DFT-PBEsol predicts that 3C-SiC in F-43m (at 5 GPa) has a unit cell dimension a of 4.325 Å, a density of 3.291 g/cm3, an average nearest-neighbor distance of 1.873 Å, a shortest center-to-vertex distance in the Si coordination polyhedron of 1.873 Å, a longest Si–neighbour distance in the first coordination sphere of 1.873 Å and a dilatation ΔV/V of -2.146 %. Measurements on SiC (3C, F-43m) at ambient pressure find a = 4.359 Å (300 K). Measurements on SiC (β, F-43m) at ambient pressure find a density of 3.16 g/cm³.